1. IrSi (space group Pnma), randomly distributed Si vacancies, Si-site fraction 6%, overall site fraction 3.0/100: LDA on PBEsol geometries (remark: a cell changed shape, which a film might not allow) N(E<sub>F</sub>) 0.25 states/(eV atom)
2. unsupported 8-cation-layer (101) slab cleaved from ferroelectric o-HfO<sub>2</sub> (Pca21), polar axis: c, adsorbed HCl: 1 per face, cell area: 36 Å²: one-shot HSE06 on r²SCAN+rVV10 orbitals and geometries (remark: not checked against measurements) total energy of the corresponding bulk phase relative to the bulk m-phase (P21/c) 71.9 meV per cation
3. Mo<sub>3</sub>Si (space group Pm-3n), hydrogen at an interstitial site (H<sub>i</sub>), another low-energy site, H with 1 Si and 3 Mo neighbors, 1.63 Å from the nearest ideal Si lattice position: r²SCAN energy quantum of the softest of the three localised hydrogen vibrations with the host held fixed 134 meV, second-lowest of the three local vibrational mode energies of H (host atoms fixed) 150 meV, highest H vibrational frequency ħω in the rigid-lattice approximation 206 meV
4. a single Bi adatom on monolayer h-BN, unreacted with the surface: rev-vdW-DF2 (remark: the same calculation in r2SCAN+rVV10 missed its lab check) single-atom adsorption strength relative to the gas-phase atom (higher = more strongly bound) 0.18 eV
5. fourth transition state in the aqueous cleavage of the Si-O bond of Si(OH)3-OSiH3 (a cluster model of SiO2) by water (helped by H3PO4), 3 further explicit waters, etchant at 1 mol/L, associative path; at this point: Si-O breaks: ωB97M-V/SMD//B3LYP-D4 WBI of the Si–O bond to the leaving group 0.21, intrinsic atomic orbital (IAO) charge on the Si center 1.90 e, IAO atomic charge on the departing O atom -0.86 e
6. clean Cu(111) surface, tricarbonyl(2,3-dimethylbutadiene)ruthenium adsorbed on a full inhibitor layer of ethanol (bound by EtOH → C2H5O* + ½ H2; 4.7 per nm²), less one molecule per cell,, 10 Pa gas pressure, 1.48 nm² cell: transition-state theory on rev-vdW-DF2//r²SCAN+rVV10 (remark: not checked against measurements; with estimated vibrations) lg θ<sub>eq</sub> for molecular adsorption at 250 °C, with no reactions considered -10.1
7. HI adsorbed on Mo(110): detailed balance with unit sticking on r²SCAN+rVV10//rev-vdW-DF2 (remark: the same calculation in rev-vdW-DF2 missed its lab check on binding energies; some starts fell apart, so it may be short-lived) log10(k<sub>des</sub>/s⁻¹) at 200 °C 4.8, log10(k<sub>des</sub>/s⁻¹) at 300 °C 6.6, log10(k<sub>des</sub>/s⁻¹) at 400 °C 7.8
8. unsupported 8-cation-layer (110) slab cleaved from ferroelectric o-ZrO<sub>2</sub> (Pca21), polar axis: c, adsorbed HF: 1 per face, cell area: 37 Å²: r²SCAN+rVV10 (remark: the same calculation in HSE06 missed its lab check; sensitive to the arrangement of H; the k-mesh can miss a band edge) E<sub>vac</sub> − E<sub>VBM</sub>(bulk) averaged over both surfaces 7.53 eV